Simulation summary

Crystal & Symmetry & Theory & Remark & Heat of formation [eV atom⁻¹] \\
\hline
MoMn3Ge4 & R3 & r2SCAN & doubtful: it includes the strain energy of another functional's geometry & -0.1 \\